DFT results

second transition state in the aqueous cleavage of the Si-O bond of Si(OSiH3)2F-OSiH3 (a cluster model of SiO2) by HF with H3PO4, 3 further explicit waters, etchant at 1 mol/L, its parts already together, associative path; at this point: H transfer by B3LYP-D4/C-PCM -> Si-O distance (bond to the leaving group) 1.838 Å, magnitude of the imaginary frequency 496 cm-1
third transition state in the aqueous cleavage of the Si-O bond of Si(C3H7)(OH)2-OSiH3 (a cluster model of a low-k film or a silane's monolayer) by HF with H3O⁺, 3 further explicit waters, etchant at 1 mol/L, its parts already together, associative path; at this point: Si-O breaks by B3LYP-D4/C-PCM -> Si-O distance (bond to the leaving group) 2.276 Å, magnitude of the imaginary frequency 117 cm-1
first saddle point on the reaction path for Si–O bond rupture by HF in water-solvated Si(OH)3-OSiH3 (cluster model for SiO2), 4 further explicit waters, etchant at 1 mol/L, associative path; at this point: Si-F forms by B3LYP-D4/C-PCM -> Si-O distance (bond to the leaving group) 1.648 Å, magnitude of the imaginary frequency 158 cm-1, Si-F distance (forming bond) 2.269 Å, angle between the forming bond and the bond to the leaving group 178 degrees
first transition state in the aqueous cleavage of the Si-O bond of Si(OH)3-OSi(OH)3 (a cluster model of SiO2) by OH⁻ with N(CH3)4⁺, 3 further explicit waters, etchant at 1 mol/L, its parts already together, associative path; at this point: Si-O forms and 2 H transfers by B3LYP-D4/C-PCM -> Si-O distance (bond to the leaving group) 1.652 Å, magnitude of the imaginary frequency 1064 cm-1, Si-O distance (forming bond) 1.913 Å, angle between the forming bond and the bond to the leaving group 90 degrees